DFT results

We ran HSE06 on Li2CaMg2ON2 [R-3m] and found that its computed E_g^dir is 3.33 eV.

We ran HSE06 with spin-orbit coupling where it matters, over all directions on ZnScGaO4 [P2/m] and found that its electron effective mass is 0.37 m_0.

When Cu2InGaO4 [P-3m1] is calculated with r2SCANh, the computed E_g^dir is 2.59 eV, the computed band gap with SOC is 1.64 eV, the density is 6.40 g/cm³ and the formation energy ΔE_cp relative to the most competing phases is 60 meV per atom.

When Pt3B [P63/mcm] is calculated with r2SCAN, the mean atomic volume is 14 A^3/atom.

We ran r2SCAN on Zr3GaO [Cmcm] and found that its mean atomic volume is 17 A^3/atom.

When the (100) facet of C1b MnAuSn is calculated with r2SCAN, the work function is 4.4 eV.

We ran r2SCAN on full-Heusler Ru2MnSi and found that its largest site-resolved magnetic moment is 3.29 μB, its magnetic polarization J is 0.00 T, its absolute DOS spin polarization at E_F is 0.00 % and its energy advantage of parallel spin alignment over the best alternative arrangement is -79 meV per magnetic atom.

When the (20-1) facet of LiCrF6 [P-1] is calculated with r2SCAN+U+rVV10, the surface energy is 0.2 J m⁻².

We ran r2SCAN on the (112) surface of TiCuAuIn [I-4m2] (remark: on (112), with the saddle 0.08 eV below the gas) and found that its energy barrier for dissociating gaseous H2 on the surface (r²SCAN) is 0 eV.

We ran r2SCAN+U on KFe4Si3O12 [P-1] and found that its mean atomic volume is 13 A^3/atom.

We ran r2SCAN+rVV10 on LiSr2SbTe [P63/mmc] and found that its shear modulus G is 27 GPa and its Young modulus is 65 GPa.

We ran r2SCAN+rVV10, with faces that a learned potential relaxed and DFT didn't on KMg4Te4I [P213] and found that its formation energy of a 5 nm nanoparticle from MLIP-relaxed slabs (no DFT relaxation) is -0.973 eV atom⁻¹.

We ran r2SCAN on Cu4Ti3O8 [R-3m] and found that its density is 4.96 g/cm³ and its cohesive energy per atom is 5.58 eV atom⁻¹.

We ran r2SCAN on W2Re5Fe6 [R-3m] and found that its bulk modulus K is 238 GPa.

When K8Na3GaAl4F24 [Pm-3m] is calculated with r2SCAN, the computed bandgap energy is 4.8 eV.

We ran r2SCAN+rVV10 on the (110) facet of La3GaSe6 [Cmc21] and found that its VBM depth below vacuum is 5.0 eV.